{"formula": "InGaZnO4 in the amorphous state", "case": "O atom (neighbours Ga at 1.85 Å (which has 4 O), In at 2.06 Å (5 O), In at 2.13 Å (6 O)), melt-quench model no. 5, without defects, 1 eV smearing, energy calibration from the experimental ZnO peak position", "xc": "r2SCAN with half a core hole", "remark": "such values missed their lab check; a learned potential made the glass", "O K-edge onset energy (σ = 0.25 Mb) [eV]": 531.89, "O K-edge XAS centroid (528–548 eV) [eV]": 538.81, "photon energy of the 1st of 2 absorption maxima at the oxygen K edge [eV]": 534.1, "O K-edge absorption peak energy (2nd of 2 peaks) [eV]": 538.2}
{"formula": "2H-WS2", "sg": "P6_3/mmc", "case": "(Ta_{W} + V_{S}) complex, 2H polytype, at the measured lattice, charge -1, atom: W with 5 S at 2.38 to 2.40 Å and 1 Ta at 3.04 Å, 2.4 Å from the defect", "xc": "r2SCAN", "ground-state partial charge on tungsten from Bader analysis [e]": 1.06, "defect-induced change in the Bader charge on tungsten [e]": -0.30}
{"formula": "unsupported (011) thin film of polar orthorhombic HfO2 (space group Pmn21) with a thickness of 5 metal-atom layers", "case": "O exchanged for NH on both surfaces at 2 per 43 Å² each, indexed to lattice parameters 3.4, 5.1 and 3.8 Å", "xc": "r2SCAN+rVV10", "remark": "not checked against measurements; it may have no barrier to the lower form; only metastable", "average bond length of 4-fold coordinated O at the positive polar surface [angstrom]": 2.20, "average Bader charge on O atoms bonded to 4 cations at the positively polarized surface [e]": -1.34}
{"formula": "silicon (100) surface in the 2×1 reconstruction with one hydrogen atom bonded to each dimer atom", "case": "Zr atom (in C9H17N2Zr; bonded to 2 N and 5 C, and to Si of the surface) of the adsorbed product of the step Si-H* + ZrCp(NMe2)3 → Si-Zr(C5H5)(NMe2)2* + HNMe2, surface concentration Γ = 0.85 nm⁻²", "xc": "PBEsol ΔSCF on r2SCAN+rVV10 geometries", "remark": "not checked against measurements; the product may have lower forms; less sure for a transition metal in a compound", "ΔEB Zr 3d5/2 relative to ZrCp(NMe2)3 in the gas phase, Zr with 3 N and 5 C neighbours [eV]": -0.19}
{"formula": "α-As2Se3", "case": "C_{Se}, 4e Wyckoff site, 2 As neighbours, mean distance 2.41 Å", "xc": "DD-RSH-CAM", "remark": "a lower state may be missing", "(0/2+) defect level above the top of the valence band [eV]": 0.30, "(0/2+) defect level below the bottom of the conduction band [eV]": 1.85}
{"formula": "amorphous In-Ga oxide (In:Ga = 2:1)", "case": "In atom (bonded to 6 O at 2.05 to 2.32 Å), defect-free, quenched sample 4", "xc": "HSE06 on r2SCAN geometries", "remark": "such values missed their lab check, which had only other elements; a learned potential made the glass", "quadrupole coupling constant C_Q of ¹¹⁵In [MHz]": -205}
{"formula": "reaction Zr(N(CH3)2)* → Zr* + N(CH3)2* on Al-terminated D023-ZrAl3(110)", "xc": "r2SCAN+rVV10//rev-vdW-DF2", "remark": "this method puts whole depositions too far uphill", "surface reaction energy ΔE, each adsorbate in its own cell [eV]": -0.09}
{"formula": "the reaction Si3H8* → SiH3SiHSiH3* + H* on Si-terminated tetragonal WSi2(112) precovered with 12.9 O per nm²", "case": "1.24 nm² cell", "xc": "RPBE//rev-vdW-DF2", "remark": "the surface itself rearranges; may include a further rebuilding of the surface", "Ea of the reverse step, with the products adsorbed apart as the reference [eV]": 1.71, "ETS relative to the gas-phase reactant [eV]": 1.86}
{"formula": "Mo", "sg": "Im-3m", "case": "randomly distributed Cr_Mo substitutional defects, 25.0 defects per 100 lattice sites, initialized ferromagnetically, no phonons, orientationally averaged, Mott two-current model without spin mixing", "xc": "r2SCAN + Kubo-Greenwood on PBEsol geometries", "remark": "over 15% unsure, as the sampled cells differ; spin mixing could raise it; functionals differ widely on it; from only two cells; some moments ended antiparallel, which may not be the lowest order; this functional tends to overestimate metals' moments", "ρ_res [μΩ cm]": 6.3, "residual resistivity per unit defect concentration [μΩ cm per % of sites]": 0.25}
{"formula": "Ag in place of one Ti atom in the top plane of the Ti(0001) surface", "xc": "RPBE on rescaled rev-vdW-DF2 geometries", "remark": "the same calculation in rev-vdW-DF2 missed its lab check on pure metals; magnetic, but relaxed without spin", "substitutional energy of Ag at the Ti site (μ_Ag and μ_Ti from the pure solids) [eV]": -0.61, "energy of segregation from the corresponding site 4.5 Å deep to this site (negative if favorable) [eV]": -0.83}
{"formula": "Pd2 Si1", "sg": "P-62m", "case": "Mg_{Pd}, lowest-energy inequivalent site, rich limits bounded by the elemental phases or spontaneous vacancy formation, competing compounds not considered", "xc": "optB86b-vdW on r2SCAN geometries", "remark": "not checked against measurements", "dissolution energy of Mg from bulk Mg (Pd-rich) [eV]": 0.04, "dissolution energy of Mg from bulk Mg (Si-rich) [eV]": -0.97}
{"formula": "SiH2Cl2* → SiHCl2* + H* over RuSi(110) in the CsCl structure type, Ru/Si-terminated, carrying 16.5 Ru/nm²", "case": "slab cell with a surface area of 0.97 nm²", "xc": "harmonic transition-state theory on r2SCAN+rVV10//rev-vdW-DF2", "remark": "the same calculation in rev-vdW-DF2 missed its lab check on clean surfaces' barriers; the program warned about an electronic state; an adsorbed state may be short-lived; it may split as it lands; the surface itself rearranges; no saddle was found on the path; further bonds break past the saddle", "log10 kf(200 °C) in s⁻¹": 12.2, "log10 kf(300 °C) in s⁻¹": 12.6, "log10 kf(400 °C) in s⁻¹": 12.8}
{"formula": "silicon diffusing along a symmetric Σ3 (111)[1-10] tilt boundary in FCC rhodium", "xc": "r2SCAN", "remark": "this method missed its lab check", "total activation energy for diffusion along [1-10] [eV]": 2.59, "total activation energy for diffusion along [11-2] [eV]": 2.59, "activation energy in the easiest direction minus the bulk value [eV]": -0.26, "activation energy of the triple product sδD_gb minus that of bulk diffusion (easiest direction) [eV]": -0.33}
{"formula": "otherwise clean GaN(10-10) under +1.5% in-plane strain", "case": "reaction CH3* + H* → CH4(g) (recombinative desorption) at two bonded surface atoms (Ga-CH3 and N-H), in-plane supercell area 1.35 nm²", "xc": "r2SCAN+rVV10", "ZPE contribution to the activation energy [eV]": -0.15, "zero-point vibrational energy (ZPVE) correction to the reaction energy for forming the separated products [eV]": -0.08}
{"formula": "aqueous cleavage of the Zn-O bond of Zn(OH)(H2O)2-OZn(OH)(H2O)2 (a cluster model of an oxide of In, Ga, Zn or Sn, such as IGZO or ITO) by acetic acid", "case": "explicit solvation by 3 extra H2O, etchant conc. 1 M, alternate mechanism to the lowest found, via initial addition of the new ligand to the metal", "xc": "ωB97M-V/C-PCM//B3LYP-D4", "remark": "this method missed its lab check; the metal has fewer neighbors than in many solids, so may react far more easily than its film; the metal may hold too few waters; ωB97M-V's barriers on metals are below measured ones; forms with a further bridge, which can be much lower, were left out", "maximum Gibbs energy rise from the reactants or any minimum to a later transition state at 25 °C [kJ/mol]": 39.9}
{"formula": "Ge–O bond breaking by HF(aq) in the oxide of SiGe modeled as a Ge(OH)F2-OSiH3 cluster", "case": "3 extra explicit H2O, [etchant] = 1 M, associative pathway", "xc": "LC-ωPBE-D3(BJ)/SMD//B3LYP-D4", "remark": "this method missed its lab check; another path, with a much lower barrier, may be taken instead", "maximum Gibbs energy rise from the reactants or any minimum to a later transition state at 25 °C [kJ/mol]": 39.4, "log10 of the reaction rate per bond in 1/s from the Eyring equation at 25 °C with 1 M etchant": 5.9}